| Formula | Space group | Case | Functional | Calculated band gap [eV] |
|---|---|---|---|---|
| CaMg5As4 | P-3m1 | +2% biaxial strain in the (0001) plane, other dimensions held | DFT-HSE06 | 1.5 |